Simulation summary

- InP, Pt_In, q = -1: DFT-r2SCAN (remark: rough, as its electronic state depends on the k-points) off-centre shift of platinum relative to the lattice site 0.02 Å
- 4H-SiC, Pt_Si, polytype 4H, h site of the Si sublattice, defect charge +2: DFT-r2SCAN off-centre shift of platinum relative to the lattice site 0.02 Å
- β-Ga2O3 [C2/m], Pt on Ga's site, octahedral Ga site, charge +1: DFT-r2SCAN off-centre shift of platinum relative to the lattice site 0.08 Å